First-principles data

We ran r2SCAN on the (0001) surface of In34WN36 (P3) (remark: may be polar) and found that its surface energy σ is 1.84 J/m2.
We ran an optimally tuned hybrid (PBE-based) on tetragonal Ba6In2O9 (No. 87) and found that its tuned percentage of short-range HF exchange is 22.6 % and its Wannier spread Ω of the orbital used for tuning is 1.83 Å².
We ran r2SCAN on the rhombohedral Ta7Nb12N20 (10-11) surface (No. 166) and found that its surface energy σ is 2.40 J/m2.
When tetragonal CuHgZnAlTe4 (No. 82) is calculated with HSE06 with spin-orbit coupling, the minimum direct gap minus fundamental gap from HSE06 with spin-orbit coupling is 0.00 eV and the HSE06 band gap reduction due to spin-orbit coupling is 0.25 eV.